{"formula": "Sc3In2GaN6", "sg": "#38", "xc": "r²SCAN", "average volume per atom [Å³/atom]": 11.6}
{"formula": "CsRb3Se2", "sg": "#115", "xc": "GGA-PBEsol", "average volume per atom [Å³/atom]": 43.5}
{"formula": "La2Hf2O7", "sg": "#12", "xc": "r2SCAN+D3(BJ)-ATM", "average volume per atom [Å³/atom]": 17.9}
{"formula": "SrGa2B2N", "sg": "I4/mmm", "case": "at 5 GPa", "xc": "r2SCAN+SOC", "average volume per atom [Å³/atom]": 12.9}
{"formula": "delafossite PtCoO2", "xc": "DFT-LDA", "average volume per atom [Å³/atom]": 9.9}
{"formula": "LaRuNAs", "sg": "#129", "xc": "GGA-PBEsol", "average volume per atom [Å³/atom]": 16.9}
{"formula": "LaYO3", "sg": "#164", "case": "at 7.5 GPa", "xc": "GGA-PBEsol", "average volume per atom [Å³/atom]": 13.9}
{"formula": "Ca2NiIn", "sg": "P4/mmm", "xc": "r²SCAN", "average volume per atom [Å³/atom]": 23.8}